r2SCAN+rVV10 run on Ra6Pt2TlBi [Pmc2_1, No. 26] finished: shear modulus = 10 GPa, Young's modulus = 27 GPa
HSE06, without spin-orbit coupling run on CaMgAl4C4 [P2/m], wavelength: 405, thickness: 400, diameter: 20, bias: 0.8, gap: HSE06, bands: semilocal finished: calculated band gap in the photodiode = 2.03 eV
HSE run on CaZnTaN3 [Cc, No. 9] finished: volume = 14.5 Å³/atom
Boltzmann equation in r2SCAN+rVV10 run on ottemannite Sn2S3 [Pnma] finished: share of the lattice thermal conductivity that is tunnelling between modes at 300 K by the Boltzmann equation in r2SCAN = 7.77 %, ratio of the best direction's lattice thermal conductivity to the worst's at 300 K by the Boltzmann equation in r2SCAN = 5.83, lattice thermal conductivity in its worst direction at 300 K by the Boltzmann equation in r2SCAN = 0.77 W/(m K), mean width of the phonons, as a share of their frequency, at 300 K by the Boltzmann equation in r2SCAN = 2.36 %, mean lattice thermal conductivity in r2SCAN with dispersion forces at 300 K = 2.09 W/(m K)